DFT results

## non-crystalline InGaZnO4 formed by cooling at 270 kelvin per picosecond, O atom (neighbours Ga at 1.88 Å (which has 4 O), Zn at 2.11 Å (5 O), In at 2.19 Å (5 O), In at 2.19 Å (4 O); 4.16 Å from the defect) at an O vacancy holding one H (charge 0; as H on metal; the missing O was bonded to 2 In and 1 Zn; nearest metals In at 2.0 Å, Zn at 2.1 Å, In at 2.6 Å, Ga at 3.2 Å and Ga at 3.3 Å)
DFT (r2SCAN) results
remark: a learned potential made the glass; it may ionize in a larger cell; this form is never the stable one in HSE06
s-orbital spin population in the atom's PAW sphere: 0.009 electrons
spin-up minus spin-down p occupancy of the atom's PAW sphere: 0.044 electrons